| crystal | space group | case | functional | remark | result |
|---|---|---|---|---|---|
| a-SiOCN containing 11 at.% H (Si₄₀O₄₀N₁₈C₁₀H₁₄ cell) | - | reaction Si-N + H2O → Si-OH + H-N of one molecule with one Si-N bond, at one 1.73 Å bond picked for a low transition state, with the attacked Si bonded to 2 O, 1 N and 1 C, and the leaving N to 3 Si at angles of 107° and 135° to the bond, at the transition state | r2SCAN+rVV10 | the glass is a bond-switching model; the attacked bond doesn't fully break | Si–N distance (attacked atom to leaving atom) 1.89 Å; Si–O_mol distance at the attacked Si 1.90 Å; distance between the O of the molecule and the transferred H 1.87 Å; distance of the transferred hydrogen atom from the leaving nitrogen atom 1.03 Å |
| single Pb adatom on a free-standing pristine GaSe monolayer | - | - | rev-vdW-DF2 on r2SCAN+rVV10 geometries | the same calculation in r2SCAN+rVV10 missed its lab check; the top is a crossing of two electronic states | ΔE_TS for atom permeation, referenced to the gas-phase atom 0.79 eV |
| baddeleyite-type hafnium oxide | - | C(O)-C(O) associate, charge -2, on the O site with 4 Hf at 2.14 to 2.25 Å and the O site with 3 Hf at 2.04 to 2.14 Å, atom: C with 1 C at 1.55 Å and 4 Hf at 2.10 to 2.72 Å, part of the defect | PBEsol ΔSCF on r2SCAN geometries | such values missed their lab check | C 1s XPS chemical shift vs. interstitial C (q = +4) -10.12 eV |
| methyl-functionalized amorphous SiO₂ representing SiOCH (Si-CH₃ density 2.8 nm⁻², OH density 1.4 nm⁻²) after the surface reaction O-H* + MoCl₅ → O-MoCl₄* + HCl | - | H2 adsorbed, lateral cell area 1.45 nm², under 10 Pa of gas | transition-state theory on optB88-vdW//r2SCAN+rVV10 | not checked against measurements; one patch of a glass that a learned potential made; the reference surface relaxed to a lower form; the slab may have a lower form | base-10 logarithm of the equilibrium fractional coverage of the intact adsorbate at 250 °C, without reactions -7.0 |
| Sr-doped tetragonal (P42/nmc) Hf₀.₅Zr₀.₅O₂ with Sr on 3.12% of cation sites and compensating vacancies on 1.56% of O sites | - | ε_xx = ε_yy = -3% referred to the polar phase's (111) plane, this phase's own lowest-energy orientation, one SQS realization, Zr₁₆Hf₁₅SrO₆₃ | r2SCAN+rVV10 | the tetragonal cell is distorted, and is tetragonal only on average | density (ρ) 7.971 g/cm^3; effective polar vibrational mode frequency 292 cm^-1 |
| Sb single atom on free-standing 1L h-BN with a four-atom vacancy cluster (one N plus three neighbours) whose 6 rim atoms are substituted by O | - | - | rev-vdW-DF2 on r2SCAN+rVV10 geometries | not checked against measurements; assumes that the spin changes freely | E_b for penetration through the sheet, from the landing site 2.18 eV |
| amorphous InZnO_x (In/Zn = 1/5) | - | interstitial H (charge 0; as H on metal; nearest metals Zn at 1.7 Å, Zn at 1.7 Å, Zn at 2.5 Å, Zn at 2.9 Å and Zn at 3.0 Å) | LAK on r2SCAN geometries | not checked against measurements; a learned potential made the glass; the structure isn't a minimum in HSE06; this form is never the stable one in HSE06 | rms width of the whole ESR spectrum from In, Ga and H hyperfine coupling 10.0 mT; standard deviation σ of the entire In, Ga and H hyperfine pattern in ESR after removing the nucleus with the largest contribution 2.7 mT; PR_spin (fraction of cell, ≈150 atoms) 0.068 |
| InGaZnO₄:Sb (R3m, 25% substitution on the In site, [Sb] = 3.1×10²¹ cm⁻³) | - | Ga and Zn on separate crystal planes, periodically arranged neutral dopants, cell fixed to the undoped r2SCAN one, spin-orbit interaction omitted | TASK on r2SCAN geometries | not checked against measurements | computed mean energy of the Sb s level in the gap (above the valence band edge) 1.74 eV; computed bottom of the Sb s level in the gap (above the valence band edge) 1.03 eV; computed top of the Sb s level in the gap (above the valence band edge) 1.98 eV; filling of the Sb s level in the gap 100 %; share on Sb of the Sb s level in the gap 33 % |
| bare GaN(10-10) | - | etch step (*Cl)2(*N)GaCl → the surface without it + GaCl3(g) (GaCl3 leaving; once the site has reacted with 3 Cl2), 0.99 nm² cell | r2SCAN+rVV10 | - | E_HOMO (slab, before reaction, vs. vacuum) -6.01 eV; LUMO level of the slab before the etch step (E_vac = 0) -4.65 eV; vacuum-referenced energy of the slab's highest occupied state after reaction and desorption of any volatile product -5.40 eV; lowest unoccupied orbital energy ε_LUMO of the slab relative to E_vac (post-step, any volatile product removed) -3.82 eV |
| alpha-Al2O3 | R-3c | Hf on Al's site, charge 0, spin 1/2, about C3 symmetry, nucleus: Al with 6 O at 1.82 to 1.99 Å, 2.91 Å from the atom with the most spin, mean of 3 alike | HSE | the isotropic part lacks core polarization | smallest-magnitude principal component of A(²⁷Al) 10.7 MHz; intermediate-magnitude principal component of A(²⁷Al) 10.9 MHz; largest-magnitude principal value of the ²⁷Al hyperfine tensor 12.2 MHz |
| the aqueous cleavage of the Si-O bond of SiF3-OH by water | - | 3 further explicit waters, in pure water, associative path | DLPNO-CCSD(T)/CBS//B3LYP-D4 plus ωB97M-V/SMD solvation | this method missed its lab check; the change with temperature is unreliable | log10 of the Eyring rate constant per bond (s⁻¹) in pure water at 80 °C 7.8; log10 of the Eyring rate constant per bond (s⁻¹) in pure water at 160 °C 7.3 |
| gaseous MoCl4 | - | 10 Pa in 100 Pa of N2 | CCSD(T)//PBE0-D3(BJ) | not checked against measurements; a ground state's spin is unsure | common logarithm of the equilibrium monomer content at 100 °C, as a fraction of formula units 0.0; common logarithm of the equilibrium monomer content at 200 °C, as a fraction of formula units 0.0; common logarithm of the equilibrium monomer content at 300 °C, as a fraction of formula units 0.0; common logarithm of the equilibrium monomer content at 400 °C, as a fraction of formula units 0.0 |
| perovskite SrTiO3 with 1 Zr for Ti in 4 formula units | - | (110) film at +2% biaxial strain, space group P1 | GGA-PBEsol | not checked against measurements; for one orientation of the dopants | lowest optical phonon frequency ω(Γ) for the 20-atom cell with no LO-TO correction 38 cm^-1; maximum zone-center optical frequency ω_max for the 20-atom cell excluding LO-TO splitting 794 cm^-1 |
| polar orthorhombic Hf₀.₅Zr₀.₅O₂ with Ce substituting for 6.25% of the cations | - | (001) layer, 0% biaxial strain, one quasi-random Hf₁₅Zr₁₅Ce₂O₆₄ structure, lowest polarization-inversion path found with no constraint on the path, 32 formula units | DFT-LDA | not checked against measurements | energy barrier for polarization reversal 38.6 meV per formula unit |
| O2 adsorbed on Rh(111) precovered with 1.9 acac per nm² | - | 1.57 nm² cell, acac: acetylacetonate | rev-vdW-DF2 | - | nearest surface Rh distance from adsorbate O 1.97 Å; O–O bond distance in the adsorbate 1.44 Å |
| orthorhombic tantalum(V) nitride | - | Mg(Ta), site 8f (6 × N, mean bond length 2.09 Å) | DD-RSH-CAM | - | (+1/0) thermodynamic transition level above the valence band edge 1.18 eV; donor ionization energy (+1/0) 1.12 eV |